DFT results

Crystal & Case & Theory & Remark & Result \\
\hline
reaction Al(C₂H₅)₃* → Al(C₂H₅)₂* + C₂H₅* on Al/Ni-terminated NiAl(110) precovered with 1.2 iPr-amd per nm² & 1.64 nm² cell, iPr-amd: N,N'-diisopropylacetamidinate & optB88-vdW//rev-vdW-DF2 & the same calculation in rev-vdW-DF2 missed its lab check on clean surfaces' barriers; the layer rearranges into a higher form than its reference, and a lower one may exist; an earlier saddle may be higher & transition-state energy relative to the adsorbed reactant 0.47 eV \\
Cl_Se–V_Se complex with both defects in the same Se plane of free-standing monolayer 2H-MoSe₂ & - & rev-vdW-DF2 & not checked against measurements & E_bind (neutral pair from neutral constituents, energy cost of separating the pair) 0.50 eV \\